DFT results

We ran r²SCAN on S-doped Σ9 (221)[11̄0] symmetric tilt grain boundary of fcc Rh (substituting for Rh 0.9 Å from the boundary plane, one solute atom per 0.87 nm²) (remark: this method missed its lab check; the solute relaxes over 1 Å off that site) and found that its dopant or impurity segregation energy, bulk Rh substitutional site as zero (negative if trapped) is -0.85 eV.